We ran r2SCAN + a Boltzmann size-effect model on ZrCo2Si2 (I4/mmm) ((001) top surface, current in that plane and perpendicular to [100], single crystal with fully diffuse surfaces) (remark: not checked against measurements; its bulk resistivity comes from a calculation that missed its lab check) and found that its square-wire resistivity at 295 K and 5 nm linewidth is 52.5 μΩ cm, its square-wire resistivity at 295 K and 10 nm linewidth is 35.4 μΩ cm and its square-wire resistivity at 295 K and 20 nm linewidth is 26.1 μΩ cm.